Simulation summary

We ran PBEsol on HSE06 geometries on Lu on Hf's site in HfO2 (Pca21) (charge 0, spin 1/2, about C1 symmetry, nucleus: Lu with 7 O at 2.13 to 2.43 Å, part of the defect, 4.66 Å from the atom with the most spin) (remark: a lower, rearranged state exists; the defect's images may have set the spin's place; the electron may be partly the host's own; the isotropic part lacks core polarization) and found that its Fermi contact hyperfine coupling of ¹⁷⁵Lu is -4.79 MHz and its anisotropic ¹⁷⁵Lu hyperfine constant b (A∥ = a + 2b) is 11.8 MHz.